First-principles data

HSE06 gives Cr_Ga in GaN (gallium nitride) (charge +1, spin 1, about C3v symmetry, nucleus: Ga with 4 N at 1.94 to 1.96 Å, 6.07 Å from the atom with the most spin, mean of 6 alike) a nuclear quadrupole coupling constant (NQCC) of gallium-69 of 4.47 MHz, an asymmetry parameter η of 0.07 and a local spin population from Voronoi analysis of 0.000 electrons.